| formula | symmetry | system | theory | intragrain lattice thermal conductivity along a for a grain size of 100 nm [W/mK] | grain-interior phonon thermal conductivity parallel to b at 100 nm grain size [W/mK] | single-grain lattice thermal conductivity κl (c axis, 100 nm grain) [W/mK] |
|---|---|---|---|---|---|---|
| GdRbS2 | R-3m | at 300 K | r²SCAN+rVV10 | 3.8 | 3.8 | 1.9 |
| SrNaAs | P-62m | at 300 K | r²SCAN+rVV10 | 1.9 | 1.9 | 2.6 |
| Ba3GaS4Cl | Pnma | at 300 K | r²SCAN+rVV10 | 0.62 | 0.77 | 0.64 |
| NiTi2O10P2 | P21/c | at 300 K | r²SCAN+U | 4.4 | 4.0 | 4.0 |